First-principles data

crystal; symmetry; system; measured; functional; remark; result
tetragonal Sc2TiIr5B2; #127; (211) surface; -; PBEsol; -; surface energy 2.5 J/m²
orthorhombic AgCd2GaS4; #31; -; -; an optimally tuned hybrid (PBE-based, with a spin-orbit correction); -; calculated excess of the least direct gap over the band gap, by the optimally tuned hybrid 0.00 eV
Ti3Mo2Si3; Amm2; -; -; r²SCAN; -; volume 15 Å³ per atom
FeSiB; Pnnm; -; -; r²SCAN; -; "largest atomic moment 1.54 μB; magnetisation 0.00 T; size of the spin polarisation at Fermi level 0.00 %"
triclinic Lu3CuO6; #2; element: Cu; -; PBEsol+U+V; -; "mean U by linear response 12.18 eV; mean V to the ligands by linear response 1.18 eV; d share of the valence-band top by PBEsol+U+V 0.00 %"
orthorhombic ordered CdTe0.25S0.75; #31; -; -; r²SCAN+rVV10; -; magnetic moment 0.0 μB per atom
CsFe2S3; Cmcm; -; -; r²SCAN; -; magnetic moment 0.0 μB per atom
monoclinic Co3Pb5Si; #12; (10-1) surface; -; r²SCAN; -; work function 4.0 eV
tetragonal V2Si; #140; -; -; r²SCAN; the magnetic order is undecided; "largest atomic moment 0.25 μB; magnetisation 0.17 T; size of the spin polarisation at Fermi level 16 %; lead of parallel spins over the best other order 1 meV per magnetic atom"
monoclinic MgBe2Se3; #9; -; -; HSE06; -; calculated band gap 3.5 eV
cubic GeTe; -; -; GeTe (amorphous): optical gap = 0.5 eV (300 K, photon energy where absorption coefficient is 100 cm-1, optical absorption); r²SCANh; -; calculated band gap 0.4 eV
monoclinic Zr5Ti7O24; #7; Cu_i; -; r²SCAN, against HSE06's band edges; -; "defect's donor level, below the conduction-band bottom 0.69 eV; defect's deepest level, from the nearer band edge 2.05 eV"
hexagonal Zr6NiGa2; #189; -; -; r²SCAN; -; mean energy of a set of vacancies 2.04 eV
triclinic CoTe7S7O29(SO3); #1; -; -; HSE06; -; calculated band gap 1.8 eV
Ag3SbO4; P-43n; (210) surface; -; r²SCAN; -; surface energy 0.5 J/m²
FeB-type TiSi; #62; P_i; -; r²SCAN; -; "binding energy of one added P atom -2.82 eV; volume that one added P atom takes up 16.5 Å³; change of the cell's net moment with one P atom added 0.00 μB"
Y7Cu3Te12; P1; -; -; r²SCAN+rVV10; -; "density 5.75 g/cm³; energy above competing phases 16 meV/atom; cohesive energy 4.63 eV/atom"
tetragonal Cu2InBSe4; #82; -; -; HSE06; -; calculated least direct gap 1.76 eV
trigonal MnFe4Ga; #156; (11-20) surface; -; r²SCAN; -; surface energy 1.9 J/m²
tetragonal BiIn3Te4; #139; He_i; -; r²SCAN+rVV10; -; "binding energy of one added He atom -0.79 eV; volume that one added He atom takes up 10.5 Å³; change of the cell's net moment with one He atom added 0.00 μB"
Nb3Ni3Ga2; Cmcm; (100) surface, no spin; -; r²SCAN; -; surface energy 2.3 J/m²
Sc15OsMo8O48; Fmm2; -; -; r²SCANh; the magnetic order is undecided; magnetic moment 0.0 μB per atom
tetragonal Cu2InO4; #88; compare: mixture; -; PBEsol; -; "volume in PBEsol 10.26 Å³ per atom; formation energy in PBEsol -0.953 eV per atom; largest moment on an atom in PBEsol 0.20 μB"
Hf4CuSi4; C2/m; -; -; r²SCAN+rVV10; -; bulk modulus 164 GPa
orthorhombic Ta5Ga2Sn; #69; (001) surface; -; the study of adsorption in HSE06 (starting from r²SCAN's structures); -; "adsorption energy of H by HSE06 -1.15 eV; adsorption energy of OH by HSE06 -1.893 eV; adsorption energy of H less that of OH by HSE06 0.74 eV"
triclinic Sc15W16MoN48; #1; -; -; r²SCAN; -; magnetic moment 0.0 μB per atom
Cd11Pt(CN2)12; C2/m; (33-1) surface; -; r²SCAN; -; ionization energy 4.4 eV
Sc6SiS4; Cmcm; -; -; HSE06; -; calculated band gap 0.0 eV
tetragonal Sc2CuSi2; #127; -; -; r²SCAN; -; volume 17 Å³ per atom
orthorhombic BiNbO4; -; Ni_i; -; the study of a defect (r²SCAN, against HSE06's band edges); -; "defect's formation energy in mid-gap, under the growth that favours it -0.10 eV; interstitial's formation energy in mid-gap, from its element -0.10 eV"
Os7B3; P63mc; -; -; r²SCAN; -; "shear modulus 109 GPa; Young's modulus 298 GPa"
monoclinic LaSbO3; #11; -; -; r²SCAN; -; calculated least direct gap 2.57 eV